Calculated properties

CaNiCo₂O₆ (space group Cmcm) by hybrid DFT (HSE06) => phonon thermal conductivity along a at 300 K from the BTE with HSE06 force constants 50.58 W/m-K, lattice contribution to the thermal conductivity along b at 300 K (Boltzmann transport, HSE06 hybrid functional) 57.55 W/m-K, lattice thermal conductivity along the c axis at 300 K (BTE, HSE06) 8.67 W/m-K, MFP below which phonons contribute 50% of κ_lat at 300 K (HSE06, BTE) 51.9 nm, isotropic average of κl at 300 K in the absence of isotopic disorder (HSE06 Boltzmann transport calculation) 40.01 W/m-K, HSE06-BTE ratio of four-phonon to total scattering for heat-conducting modes at T = 300 K 6.0 %
ScAlTeO₆ (space group P-31c) by hybrid DFT (HSE06) => phonon thermal conductivity along a at 300 K from the BTE with HSE06 force constants 14.16 W/m-K, lattice contribution to the thermal conductivity along b at 300 K (Boltzmann transport, HSE06 hybrid functional) 14.16 W/m-K, lattice thermal conductivity along the c axis at 300 K (BTE, HSE06) 10.26 W/m-K, MFP below which phonons contribute 50% of κ_lat at 300 K (HSE06, BTE) 45.3 nm, isotropic average of κl at 300 K in the absence of isotopic disorder (HSE06 Boltzmann transport calculation) 13.08 W/m-K, HSE06-BTE ratio of four-phonon to total scattering for heat-conducting modes at T = 300 K 2.3 %
CdZnS₂ (space group P-4m2) by hybrid DFT (HSE06) => phonon thermal conductivity along a at 300 K from the BTE with HSE06 force constants 16.03 W/m-K, lattice contribution to the thermal conductivity along b at 300 K (Boltzmann transport, HSE06 hybrid functional) 16.03 W/m-K, lattice thermal conductivity along the c axis at 300 K (BTE, HSE06) 15.38 W/m-K, MFP below which phonons contribute 50% of κ_lat at 300 K (HSE06, BTE) 203.7 nm, isotropic average of κl at 300 K in the absence of isotopic disorder (HSE06 Boltzmann transport calculation) 16.83 W/m-K, HSE06-BTE ratio of four-phonon to total scattering for heat-conducting modes at T = 300 K 21.0 %
CdGa₄As₄S (space group R3m) by hybrid DFT (HSE06) => phonon thermal conductivity along a at 300 K from the BTE with HSE06 force constants 20.33 W/m-K, lattice contribution to the thermal conductivity along b at 300 K (Boltzmann transport, HSE06 hybrid functional) 20.33 W/m-K, lattice thermal conductivity along the c axis at 300 K (BTE, HSE06) 10.29 W/m-K, MFP below which phonons contribute 50% of κ_lat at 300 K (HSE06, BTE) 107.5 nm, isotropic average of κl at 300 K in the absence of isotopic disorder (HSE06 Boltzmann transport calculation) 17.38 W/m-K, HSE06-BTE ratio of four-phonon to total scattering for heat-conducting modes at T = 300 K 12.1 %
CuInSeS (space group I2₁2₁2₁) by hybrid DFT (HSE06) => phonon thermal conductivity along a at 300 K from the BTE with HSE06 force constants 5.77 W/m-K, lattice contribution to the thermal conductivity along b at 300 K (Boltzmann transport, HSE06 hybrid functional) 5.46 W/m-K, lattice thermal conductivity along the c axis at 300 K (BTE, HSE06) 5.54 W/m-K, MFP below which phonons contribute 50% of κ_lat at 300 K (HSE06, BTE) 191.5 nm, isotropic average of κl at 300 K in the absence of isotopic disorder (HSE06 Boltzmann transport calculation) 5.61 W/m-K, HSE06-BTE ratio of four-phonon to total scattering for heat-conducting modes at T = 300 K 17.5 %
nickel metasilicate (space group C2/c) by hybrid DFT (HSE06) (remark: without scattering by spins) => phonon thermal conductivity along a at 300 K from the BTE with HSE06 force constants 4.01 W/m-K, lattice contribution to the thermal conductivity along b at 300 K (Boltzmann transport, HSE06 hybrid functional) 3.26 W/m-K, lattice thermal conductivity along the c axis at 300 K (BTE, HSE06) 7.83 W/m-K, isotropic average of κl at 300 K in the absence of isotopic disorder (HSE06 Boltzmann transport calculation) 5.13 W/m-K, phonon thermal conductivity in the direction of highest conductivity at 300 K from HSE06 Boltzmann transport calculations 8.09 W/m-K
RaPbF₆ (space group P2₁/c) by hybrid DFT (HSE06) => phonon thermal conductivity along a at 300 K from the BTE with HSE06 force constants 0.77 W/m-K, lattice contribution to the thermal conductivity along b at 300 K (Boltzmann transport, HSE06 hybrid functional) 0.55 W/m-K, lattice thermal conductivity along the c axis at 300 K (BTE, HSE06) 0.83 W/m-K, MFP below which phonons contribute 50% of κ_lat at 300 K (HSE06, BTE) 5.8 nm, isotropic average of κl at 300 K in the absence of isotopic disorder (HSE06 Boltzmann transport calculation) 0.69 W/m-K, HSE06-BTE ratio of four-phonon to total scattering for heat-conducting modes at T = 300 K 15.2 %
SnGeSi₂ (space group I-42d) by hybrid DFT (HSE06) => phonon thermal conductivity along a at 300 K from the BTE with HSE06 force constants 59.10 W/m-K, lattice contribution to the thermal conductivity along b at 300 K (Boltzmann transport, HSE06 hybrid functional) 59.10 W/m-K, lattice thermal conductivity along the c axis at 300 K (BTE, HSE06) 52.78 W/m-K, MFP below which phonons contribute 50% of κ_lat at 300 K (HSE06, BTE) 717.3 nm, isotropic average of κl at 300 K in the absence of isotopic disorder (HSE06 Boltzmann transport calculation) 73.00 W/m-K, HSE06-BTE ratio of four-phonon to total scattering for heat-conducting modes at T = 300 K 9.6 %
Zn₂HfTiN₄ (space group Pc) by hybrid DFT (HSE06) => phonon thermal conductivity along a at 300 K from the BTE with HSE06 force constants 5.03 W/m-K, lattice contribution to the thermal conductivity along b at 300 K (Boltzmann transport, HSE06 hybrid functional) 5.84 W/m-K, lattice thermal conductivity along the c axis at 300 K (BTE, HSE06) 5.60 W/m-K, MFP below which phonons contribute 50% of κ_lat at 300 K (HSE06, BTE) 57.1 nm, isotropic average of κl at 300 K in the absence of isotopic disorder (HSE06 Boltzmann transport calculation) 5.52 W/m-K, HSE06-BTE ratio of four-phonon to total scattering for heat-conducting modes at T = 300 K 8.8 %
LiAlSi₇As₂ (space group P-3m1) by hybrid DFT (HSE06) (remark: without scattering by electrons; metallic, and in good metals electrons carry most of the heat; the lattice part leaves out scattering by electrons, so may be too high) => phonon thermal conductivity along a at 300 K from the BTE with HSE06 force constants 31.64 W/m-K, lattice contribution to the thermal conductivity along b at 300 K (Boltzmann transport, HSE06 hybrid functional) 31.64 W/m-K, lattice thermal conductivity along the c axis at 300 K (BTE, HSE06) 3.42 W/m-K, isotropic average of κl at 300 K in the absence of isotopic disorder (HSE06 Boltzmann transport calculation) 23.03 W/m-K, phonon thermal conductivity in the direction of highest conductivity at 300 K from HSE06 Boltzmann transport calculations 31.64 W/m-K
CaSiTeO₆ (space group P-6c2) by hybrid DFT (HSE06) => phonon thermal conductivity along a at 300 K from the BTE with HSE06 force constants 21.89 W/m-K, lattice contribution to the thermal conductivity along b at 300 K (Boltzmann transport, HSE06 hybrid functional) 21.89 W/m-K, lattice thermal conductivity along the c axis at 300 K (BTE, HSE06) 7.30 W/m-K, MFP below which phonons contribute 50% of κ_lat at 300 K (HSE06, BTE) 74.4 nm, isotropic average of κl at 300 K in the absence of isotopic disorder (HSE06 Boltzmann transport calculation) 17.43 W/m-K, HSE06-BTE ratio of four-phonon to total scattering for heat-conducting modes at T = 300 K 3.4 %
MgHgS₂ (space group P-4m2) by hybrid DFT (HSE06) => phonon thermal conductivity along a at 300 K from the BTE with HSE06 force constants 4.11 W/m-K, lattice contribution to the thermal conductivity along b at 300 K (Boltzmann transport, HSE06 hybrid functional) 4.11 W/m-K, lattice thermal conductivity along the c axis at 300 K (BTE, HSE06) 2.25 W/m-K, MFP below which phonons contribute 50% of κ_lat at 300 K (HSE06, BTE) 13.7 nm, isotropic average of κl at 300 K in the absence of isotopic disorder (HSE06 Boltzmann transport calculation) 3.54 W/m-K, HSE06-BTE ratio of four-phonon to total scattering for heat-conducting modes at T = 300 K 26.7 %
α-samarium metaborate by hybrid DFT (HSE06) => phonon thermal conductivity along a at 300 K from the BTE with HSE06 force constants 4.96 W/m-K, lattice contribution to the thermal conductivity along b at 300 K (Boltzmann transport, HSE06 hybrid functional) 1.93 W/m-K, lattice thermal conductivity along the c axis at 300 K (BTE, HSE06) 2.37 W/m-K, MFP below which phonons contribute 50% of κ_lat at 300 K (HSE06, BTE) 4.1 nm, isotropic average of κl at 300 K in the absence of isotopic disorder (HSE06 Boltzmann transport calculation) 3.98 W/m-K, HSE06-BTE ratio of four-phonon to total scattering for heat-conducting modes at T = 300 K 14.3 %
Sr₃IrO₆ (space group P2₁/c) by hybrid DFT (HSE06) (remark: without scattering by spins) => phonon thermal conductivity along a at 300 K from the BTE with HSE06 force constants 1.94 W/m-K, lattice contribution to the thermal conductivity along b at 300 K (Boltzmann transport, HSE06 hybrid functional) 1.79 W/m-K, lattice thermal conductivity along the c axis at 300 K (BTE, HSE06) 2.07 W/m-K, isotropic average of κl at 300 K in the absence of isotopic disorder (HSE06 Boltzmann transport calculation) 1.95 W/m-K, phonon thermal conductivity in the direction of highest conductivity at 300 K from HSE06 Boltzmann transport calculations 2.13 W/m-K
triclinic La₂W₂O₉ by hybrid DFT (HSE06) => phonon thermal conductivity along a at 300 K from the BTE with HSE06 force constants 2.15 W/m-K, lattice contribution to the thermal conductivity along b at 300 K (Boltzmann transport, HSE06 hybrid functional) 1.74 W/m-K, lattice thermal conductivity along the c axis at 300 K (BTE, HSE06) 1.87 W/m-K, MFP below which phonons contribute 50% of κ_lat at 300 K (HSE06, BTE) 13.4 nm, isotropic average of κl at 300 K in the absence of isotopic disorder (HSE06 Boltzmann transport calculation) 1.96 W/m-K, HSE06-BTE ratio of four-phonon to total scattering for heat-conducting modes at T = 300 K 6.1 %
Cd₂OSe (space group I-42d) by hybrid DFT (HSE06) => phonon thermal conductivity along a at 300 K from the BTE with HSE06 force constants 4.32 W/m-K, lattice contribution to the thermal conductivity along b at 300 K (Boltzmann transport, HSE06 hybrid functional) 4.32 W/m-K, lattice thermal conductivity along the c axis at 300 K (BTE, HSE06) 3.98 W/m-K, MFP below which phonons contribute 50% of κ_lat at 300 K (HSE06, BTE) 64.3 nm, isotropic average of κl at 300 K in the absence of isotopic disorder (HSE06 Boltzmann transport calculation) 4.27 W/m-K, HSE06-BTE ratio of four-phonon to total scattering for heat-conducting modes at T = 300 K 16.6 %
LiVRuSi (space group P4/nmm) by hybrid DFT (HSE06) (remark: without scattering by electrons) => phonon thermal conductivity along a at 300 K from the BTE with HSE06 force constants 21.80 W/m-K, lattice contribution to the thermal conductivity along b at 300 K (Boltzmann transport, HSE06 hybrid functional) 21.80 W/m-K, lattice thermal conductivity along the c axis at 300 K (BTE, HSE06) 4.46 W/m-K, isotropic average of κl at 300 K in the absence of isotopic disorder (HSE06 Boltzmann transport calculation) 17.29 W/m-K, phonon thermal conductivity in the direction of highest conductivity at 300 K from HSE06 Boltzmann transport calculations 21.80 W/m-K
Mg3Nb6O11 (space group P-3m1) by hybrid DFT (HSE06) => phonon thermal conductivity along a at 300 K from the BTE with HSE06 force constants 20.92 W/m-K, lattice contribution to the thermal conductivity along b at 300 K (Boltzmann transport, HSE06 hybrid functional) 20.92 W/m-K, lattice thermal conductivity along the c axis at 300 K (BTE, HSE06) 17.13 W/m-K, MFP below which phonons contribute 50% of κ_lat at 300 K (HSE06, BTE) 117.1 nm, isotropic average of κl at 300 K in the absence of isotopic disorder (HSE06 Boltzmann transport calculation) 19.87 W/m-K, HSE06-BTE ratio of four-phonon to total scattering for heat-conducting modes at T = 300 K 1.8 %
YSc2N3 (space group P-3m1) by hybrid DFT (HSE06) => phonon thermal conductivity along a at 300 K from the BTE with HSE06 force constants 16.77 W/m-K, lattice contribution to the thermal conductivity along b at 300 K (Boltzmann transport, HSE06 hybrid functional) 16.77 W/m-K, lattice thermal conductivity along the c axis at 300 K (BTE, HSE06) 15.06 W/m-K, MFP below which phonons contribute 50% of κ_lat at 300 K (HSE06, BTE) 36.8 nm, isotropic average of κl at 300 K in the absence of isotopic disorder (HSE06 Boltzmann transport calculation) 16.20 W/m-K, HSE06-BTE ratio of four-phonon to total scattering for heat-conducting modes at T = 300 K 5.8 %
Lu₃Cu₆ScIn₂O₁₂ (space group C2/m) by hybrid DFT (HSE06) => phonon thermal conductivity along a at 300 K from the BTE with HSE06 force constants 12.37 W/m-K, lattice contribution to the thermal conductivity along b at 300 K (Boltzmann transport, HSE06 hybrid functional) 13.89 W/m-K, lattice thermal conductivity along the c axis at 300 K (BTE, HSE06) 18.07 W/m-K, MFP below which phonons contribute 50% of κ_lat at 300 K (HSE06, BTE) 171.0 nm, isotropic average of κl at 300 K in the absence of isotopic disorder (HSE06 Boltzmann transport calculation) 14.84 W/m-K, HSE06-BTE ratio of four-phonon to total scattering for heat-conducting modes at T = 300 K 9.0 %
ErHSe (space group P-6m2) by hybrid DFT (HSE06) => phonon thermal conductivity along a at 300 K from the BTE with HSE06 force constants 21.71 W/m-K, lattice contribution to the thermal conductivity along b at 300 K (Boltzmann transport, HSE06 hybrid functional) 21.71 W/m-K, lattice thermal conductivity along the c axis at 300 K (BTE, HSE06) 18.01 W/m-K, MFP below which phonons contribute 50% of κ_lat at 300 K (HSE06, BTE) 63.6 nm, isotropic average of κl at 300 K in the absence of isotopic disorder (HSE06 Boltzmann transport calculation) 22.99 W/m-K, HSE06-BTE ratio of four-phonon to total scattering for heat-conducting modes at T = 300 K 8.9 %
InGa₃O₆ (space group Cm) by hybrid DFT (HSE06) => phonon thermal conductivity along a at 300 K from the BTE with HSE06 force constants 2.59 W/m-K, lattice contribution to the thermal conductivity along b at 300 K (Boltzmann transport, HSE06 hybrid functional) 4.29 W/m-K, lattice thermal conductivity along the c axis at 300 K (BTE, HSE06) 1.90 W/m-K, MFP below which phonons contribute 50% of κ_lat at 300 K (HSE06, BTE) 7.5 nm, isotropic average of κl at 300 K in the absence of isotopic disorder (HSE06 Boltzmann transport calculation) 3.01 W/m-K, HSE06-BTE ratio of four-phonon to total scattering for heat-conducting modes at T = 300 K 16.6 %
GeSi₂N₄ (space group R-3) by hybrid DFT (HSE06) => phonon thermal conductivity along a at 300 K from the BTE with HSE06 force constants 58.37 W/m-K, lattice contribution to the thermal conductivity along b at 300 K (Boltzmann transport, HSE06 hybrid functional) 58.37 W/m-K, lattice thermal conductivity along the c axis at 300 K (BTE, HSE06) 104.39 W/m-K, MFP below which phonons contribute 50% of κ_lat at 300 K (HSE06, BTE) 498.6 nm, isotropic average of κl at 300 K in the absence of isotopic disorder (HSE06 Boltzmann transport calculation) 79.95 W/m-K, HSE06-BTE ratio of four-phonon to total scattering for heat-conducting modes at T = 300 K 2.0 %